DFT results

We ran PBEsol + Boltzmann transport with a constant mean free path on rhombohedral Cu9S5 (r2SCAN structure) (remark: not checked against measurements) and found that its transverse orbital magnetoresistance Δρ/ρ (averaged over three axes, with field times mean free path at 100 T nm) is 3.5 %, its transverse orbital magnetoresistance Δρ/ρ (averaged over three axes, with field times mean free path at 1000 T nm) is 77 %, its longitudinal orbital magnetoresistance Δρ/ρ (averaged over three axes, with field times mean free path at 100 T nm) is 2.6 % and its longitudinal orbital magnetoresistance Δρ/ρ (averaged over three axes, with field times mean free path at 1000 T nm) is 42 %.
When the band of the bend of CH bonded to two C and Hf (the 2nd highest in wavenumber of 6 such; one mode per cell) at the reacting site after the step O-H* + O-Hf(C5H5)(NMe2)2* → (O)2Hf(C5H5)(NMe2)* + HNMe2 (earlier: HfCp(NMe2)3 binds at O-H and loses NMe2 as HNMe2) on amorphous SiO2 surface carrying 4.1 × 10¹⁴ OH/cm² (1.5 nm² cell) is calculated with rev-vdW-DF2 (remark: such values missed their lab check in r2SCAN+rVV10; one small patch, and a learned potential made the glass; the product may have lower forms), the harmonic wavenumber is 1245 cm-1.
When Zr substituting for Hf at the I2 intrinsic stacking fault on (0001) in Hf [P6_3/mmc] is calculated with RPBE on r2SCAN geometries (remark: not checked against measurements), the segregation energy (on the site nearest the fault plane, negative if bound) is -0.017 eV.
When the gas-phase protolysis MoOF4 + HCl → MoOClF3 + HF is calculated with CCSD(T)//ωB97X-D3(BJ) (remark: the same calculation in ωB97M-V missed its lab check on activation energies; part of the path wasn't followed, so the barrier may be higher; its basis overbinds saddles with such heavy atoms, so the barrier is probably too low), the activation enthalpy at 298 K (from separated reactants, singlet path) is 41.9 kJ/mol.
When the reaction Me-amd* → CH3NC(CH3)NCH2* + H* on Ru/Si-terminated CsCl-type RuSi(110) (Me-amd: N,N'-dimethylacetamidinate) is calculated with harmonic transition-state theory on rev-vdW-DF2 (remark: this method missed its lab check on barriers), the log10 of the forward rate constant in s⁻¹ (200 °C) is 3.1, the log10 of the forward rate constant in s⁻¹ (300 °C) is 4.9, the log10 of the forward rate constant in s⁻¹ (400 °C) is 6.1 and the log10 of the backward rate constant in s⁻¹ (300 °C, per site at unit coverages) is 7.2.
We ran ωB97M-V/C-PCM//B3LYP-D4 on the aqueous cleavage of the Al-N bond of Al(OH)2(H2O)-NHAl(OH)2(H2O) (a cluster model of AlN) by HF2⁻ (3 further explicit waters, etchant at 1 mol/L, a path on which the metal first binds the new group) (remark: this method missed its lab check; includes the metal's uptake of water; the metal may hold too few waters; forms with a further bridge, which can be much lower, were left out) and found that its Gibbs energy of the reactant complex relative to the separated reactants (25 °C) is 0.3 kJ/mol, its Gibbs energy of the first transition state relative to the separated reactants (Al-F forms, 25 °C) is 27.3 kJ/mol, its Gibbs energy of the first intermediate relative to the separated reactants (with the bond whole and a new group other than water on the metal, 25 °C) is -39.3 kJ/mol, its Gibbs energy of the second transition state relative to the separated reactants (Al-F forms, 25 °C) is 9.4 kJ/mol, its Gibbs energy of the second intermediate relative to the separated reactants (with the bond whole and a new group other than water on the metal, 25 °C) is -71.8 kJ/mol and its Gibbs energy of the third transition state relative to the separated reactants (Al-N breaks, 25 °C) is -38.6 kJ/mol.
We ran r2SCAN+rVV10 on a shorted capacitor of polar (Pca21) Hf0.5Zr0.5O2 (001) between Mo(110) electrodes (8 cation planes thick, ordered alloy, at -2% biaxial strain, bcc Mo strained to fit the film, abrupt single-domain model, polarization counted from cubic fluorite, planes counted from the interface that the polarization points away from) (remark: not checked against measurements) and found that its out-of-plane polar cation-anion offset in cation plane 2 is 0.29 Å, its out-of-plane polar cation-anion offset in cation plane 3 is 0.31 Å, its out-of-plane polar cation-anion offset in cation plane 4 is 0.31 Å, its out-of-plane polar cation-anion offset in cation plane 5 is 0.31 Å, its out-of-plane polar cation-anion offset in cation plane 6 is 0.32 Å and its out-of-plane polar cation-anion offset in cation plane 7 is 0.32 Å.
When gas-phase bond cleavage in TaCl4(OH)⁻ yielding TaCl3(OH) + Cl⁻ is calculated with ωB97M-V//ωB97X-D3(BJ) (remark: not checked against measurements), the dissociation energy at 0 K is 2.61 eV.
We ran PBEsol on the Σ25 (710)[001] symmetric tilt grain boundary in diamond-cubic Si (remark: not checked against measurements) and found that its grain boundary energy is 0.632 J/m².
When an Al substitutional on Zn in zincblende ZnTe is calculated with HSE06 (remark: spin-orbit coupling matters here, and is left out; a charge may not be stable; this method missed its lab check), the transition level above valence band (+1/-1) is 2.24 eV and the transition level below conduction band (+1/-1) is 0.08 eV.
We ran ωB97X-D3(BJ) on gaseous Hf(vinyl)Cl3⁺ (doublet, cation of: trichloro(vinyl)hafnium) and found that its zero-point energy is 1.160 eV.
We ran r2SCAN+rVV10//rev-vdW-DF2 on HCOO adsorbed on the Mo(110) surface precovered with 10.7 × 10^14 O atoms/cm² (1.12 nm² cell) (remark: the same calculation in rev-vdW-DF2 missed its lab check on clean surfaces; the layer has a lower arrangement that the search missed) and found that its formation energy (against H2O(g), CH4(g) and H2(g)) is 0.29 eV and its change in adsorption energy from the clean surface (positive if weaker) is 0.40 eV.
We ran r2SCAN on LaMgAg [P-62m] (r2SCAN structure) and found that its ballistic conductance per area (across the (0001) plane) is 0.578 ×10¹⁵ S/m², its ballistic conductance per area (across the (10-10) plane) is 0.368 ×10¹⁵ S/m², its ballistic conductance per area (across the (11-20) plane) is 0.374 ×10¹⁵ S/m² and its ballistic conductance per area (across the (10-11) plane) is 0.538 ×10¹⁵ S/m².
When Zn migration by the interstitial mechanism in CuAu-I ordered InGaAs2 [P-4m2] (an ordered alloy, path: the lowest for long-range travel within one plane, charge +2) is calculated with r2SCAN (remark: a rival form or path lies close; not checked against measurements), the lowest principal value of the saddle's elastic dipole less the ground state's orientation average (positive if it expands the crystal) is -2.0 eV, the middle principal value of the saddle's elastic dipole less the ground state's orientation average (positive if it expands the crystal) is -1.5 eV and the highest principal value of the saddle's elastic dipole less the ground state's orientation average (positive if it expands the crystal) is -1.3 eV.
We ran HSE06 on Se on W's site in free-standing monolayer 2H-WSe2 (remark: an unsure charge correction; such values missed their lab check) and found that its transition level above valence band (-1/-2) is 2.41 eV, its transition level below conduction band (-1/-2) is -0.33 eV and its transition level relative to the vacuum level (-1/-2) is -3.06 eV.
We ran r2SCAN+rVV10 on the band of the antisymmetric deformation of CH3 bonded to Si (2 modes per cell) at the reacting site after the step SiH3CH3(g) → SiH2CH3* + H* (at two bonded surface atoms (bare Ge and bare Ge)) on Ge(110) covered with hydrogen except at the reacting site (1.4 nm² cell) (remark: the product may have lower forms) and found that its harmonic wavenumber (intensity-weighted mean) is 1439 cm-1 and its harmonic wavenumber with D in place of H is 1039 cm-1.
When anti-site disordering in Ru2Al3 [I4/mmm] (long-range order parameter 0.50, where 1 is ordered and 0 random) is calculated with PBEsol (remark: a cell changed shape, which a film might not allow), the shortest distance from Ru to the nearest Ru is 2.45 Å, the shortest distance from Ru to the nearest Al is 2.37 Å and the shortest distance from Al to the nearest Al is 2.51 Å.
When the reaction Si2H6(g) → Si2H5* + H* (dissociative adsorption) at two bonded surface atoms (bare Ge and bare Ge) on otherwise H-covered Si(110) (1.25 nm² cell) is calculated with transition-state theory on r2SCAN+rVV10 (remark: this method missed its lab check on barriers), the log10 of the rate constant of crossing the barrier in s⁻¹ (from the adsorbed state, 800 °C) is 9.1 and the log10 of the rate constant of crossing the barrier in s⁻¹ (from the adsorbed state, 1000 °C) is 9.6.
When gaseous MoOBr (name: bromooxomolybdenum) is calculated with ωB97X-D3(BJ), the Mo-O distance is 1.660 Å, the Mo-Br distance is 2.424 Å and the Br-Mo-O angle is 135 degrees.
When the gas-phase dissociation AlMe3(PH3) → AlMe2(PH3) + CH3 is calculated with B2GP-PLYP-D3(BJ)//ωB97X-D3(BJ) (remark: not checked against measurements), the bond dissociation energy at 0 K is 3.49 eV.
We ran r2SCAN on a Ga atom (bonded to 5 O; to 4 O without the defect; 3.90 Å from the defect) at an O vacancy (charge 0; the missing O was bonded to 3 Ga; nearest metals Ga at 1.6 Å, Ga at 1.6 Å, Ga at 1.9 Å, Ga at 3.4 Å and Ga at 3.5 Å) in amorphous Ga2O3 (remark: such values missed their lab check; a learned potential made the glass; the sign means little, as η is near 1) and found that its quadrupole coupling C_Q of ⁷¹Ga is 20.5 MHz and its field-gradient asymmetry η is 0.95.
When e + GeHI2 → H + GeI2+ + 2e (dissociative ionization, gas phase) is calculated with PBE0-D3(BJ)//ωB97X-D3(BJ) (remark: not checked against measurements), the thermochemical threshold energy at 0 K is 10.34 eV.
We ran ωB97M-V//r2SCAN+rVV10 on the reaction O-H* + Ru(EtCp)2 → O-Ru(EtCp)* + EtCpH (Ru(EtCp)2 = bis(ethylcyclopentadienyl)ruthenium) at a full inhibitor layer of butanethiol (bound by BuSH + OH* → C4H9S* + H2O; 3.3 per nm²), less one molecule per cell, on non-crystalline HfO2 with 6.7 surface OH groups per square nanometer (1.19 nm² cell) (remark: not checked against measurements; a lower path may exist; one patch of a glass that a learned potential made) and found that its transition-state energy (relative to the separated reactants) is 1.38 eV, its activation barrier (from the adsorbed state) is 2.57 eV and its shift of the transition-state energy by the inhibitor (inhibited less uninhibited surface, each at its best site) is 0.47 eV.
When the Ca–Zn pair (neutral atoms, isolated) (lowest electronic state found, the interaction energy over the bare nuclei's repulsion) is calculated with scalar-relativistic r2SCAN (remark: not checked against measurements), the screening function (1.8 Å apart) is 0.00110, the screening function (2 Å apart) is 0.000694, the screening function (2.2 Å apart) is 0.000424, the screening function (2.4 Å apart) is 0.000265, the screening function (2.6 Å apart) is 0.000167 and the screening function (2.8 Å apart) is 6.3e-05.
When the gas-phase ion-pair formation e⁻ + GeMe2(OMe)2 → GeMe2(OMe)⁺ + OCH3⁻ + e⁻ is calculated with r2SCAN-D4//ωB97X-D3(BJ) (remark: not checked against measurements), the thermochemical threshold energy at 0 K is 8.77 eV.
When the aqueous reaction HF + H6O5Si3 (SMILES O[Si]1(O)O[SiH2]O[SiH2]O1) → SiF(OH)2(OSiH2OSiH2OH) (undissociated molecules at 1 mol/L in pure water, no explicit solvent) is calculated with LC-ωPBE-D3(BJ)/SMD//B3LYP-D4 (remark: checked against only a few measurements; the continuum hydrates HF too weakly), the Gibbs energy of reaction at 25 °C is -17.2 kJ/mol.
We ran r2SCAN+rVV10 on the etch step *RuCl + *Cl → RuCl2(g) (the Ru is an adatom, and takes Cl from the terrace) on Ru(0001) with 1.0 Cl per nm² on its terrace (1.01 nm² cell) and found that its Ru-Cl distance at the transition state (a bond that the reaction forms) is 2.98 Å, its Ru-Cl distance at the transition state (a bond that the reaction breaks, shortest of 3) is 2.42 Å, its Ru-Cl distance at the transition state (a bond that the reaction breaks, longest of 3) is 3.03 Å and its lower bound on the transition state's imaginary frequency is 95 cm-1.
We ran r2SCAN-D4//ωB97X-D3(BJ) on gaseous Si(NMe2)⁻ (triplet, anion of: (dimethylamido)silicon) (remark: the singlet is spin-contaminated, so the true gap may differ much; a ground state's spin is unsure) and found that its electronic energy of the singlet relative to the triplet is 0.10 eV.
We ran ωB97M-V without VV10//ωB97X-D3(BJ) on gaseous AlClI (name: chloroiodoaluminium) and found that its dipole moment is 1.48 D.
We ran r2SCAN on r2SCAN+rVV10 geometries on the reaction Si-C + H2O → Si-OH + H-C of one molecule with one Si-C bond in SiCO glass without hydrogen (carbon content 9 at.%, represented by Si42C10O64) (at one 1.89 Å bond picked as typical, with the attacked Si bonded to 2 O and 2 C, and the leaving C to 4 Si at angles of 84°, 103° and 112° to the bond) (remark: the same calculation in r2SCAN+rVV10 missed its lab check on reaction energies; the glass is a bond-switching model) and found that its reaction energy (from the free gas and the empty glass, negative if favourable) is -0.06 eV.
When the Al adatom on Al/Ti-terminated L10 TiAl(110) (ideal cut) is calculated with RPBE (remark: the same calculation in r2SCAN missed its lab check on pure metals' adatoms; uses lower magnetic states in which it wasn't relaxed), the migration barrier (along [1-10]) is 0.58 eV, the activation energy of diffusion, formation plus migration (along [1-10], stoichiometric crystal at 300 °C) is 1.56 eV, the migration barrier (across [1-10]) is 0.58 eV and the activation energy of diffusion, formation plus migration (across [1-10], stoichiometric crystal at 300 °C) is 1.56 eV.
We ran r2SCAN on an O atom (bonded to 4 Zn at 1.98 to 2.12 Å) in a-In–Ga–Zn–O with cation ratio In:Ga:Zn = 5:1:6 (defect-free, quenched sample 3) (remark: such values missed their lab check; a learned potential made the glass) and found that its quadrupole coupling C_Q of ¹⁷O is 3.70 MHz and its field-gradient asymmetry η is 0.23.